DFT results

Task: estimate the r2SCAN+rVV10 result for a free-standing HfO2 slab (parent phase: polar orthorhombic Pca21, orientation: (111), cation layers: 10) (polar axis c, bare) (remark: not checked against measurements).
Answer: cation interlayer distance d_7,8, counted from the positive polar face 2.959 angstrom, cation interlayer distance d_8,9, counted from the positive polar face 2.958 angstrom and cation interlayer distance d_9,10, counted from the positive polar face 2.944 angstrom